{"formula": "clean (100) surface of TiN", "case": "reaction [C4H9O3P]H* + MoCl5 → [C4H9O3P]MoCl4* + HCl at a full inhibitor layer of butylphosphonic acid (bound by BuPO3H2 → PC4H10O3* + ½ H2; 5.6 per nm²), less one molecule per cell,, 1.78 nm² cell, gas at 10 Pa", "xc": "transition-state theory on rev-vdW-DF2//r2SCAN+rVV10", "remark": "not checked against measurements; an unconfirmed saddle; each molecule is taken to wait as the bound ion; other bonds change too; with estimated vibrations", "log10 of the reverse rate constant in s⁻¹ (400 °C)": 11.9}